Simulation summary

Te2O3F2 (P-1), +2% biaxial strain in the (001) plane, other dimensions held by r²SCAN+D3(BJ) (remark: without LO-TO splitting) → highest optical phonon frequency at Γ 739 cm⁻¹
GdTaO4 (P2/c) by r2SCAN (remark: without LO-TO splitting) → highest optical phonon frequency at Γ 808 cm⁻¹
tetragonal MgLaY (I4mm), [110], [001] shear strain component = +2.25% by PET-MAD-S 1.6 (machine-learned potential) (remark: without LO-TO splitting) → highest optical phonon frequency at Γ 215 cm⁻¹
tetragonal ZnSnBi2 (I-42d), uniaxially strained by -0.75% along [001] by r2SCAN (remark: without LO-TO splitting) → highest optical phonon frequency at Γ 170 cm⁻¹
tetragonal ordered Mg0.5Cd0.5Se (P-4m2) by PBEsol (remark: without LO-TO splitting) → highest optical phonon frequency at Γ 281 cm⁻¹
orthorhombic ordered Mg0.25Cd0.75O (Pmmm) by PBEsol (remark: without LO-TO splitting) → highest optical phonon frequency at Γ 478 cm⁻¹
tetragonal ordered Sn0.125Ge0.75Si0.125 (I-4), ε_biax = +2% in the (001) plane by GFN1-xTB (tight binding) (remark: without LO-TO splitting) → highest optical phonon frequency at Γ 294 cm⁻¹
orthorhombic Mg2CdO3 (Immm) by r2SCAN (remark: without LO-TO splitting) → highest optical phonon frequency at Γ 527 cm⁻¹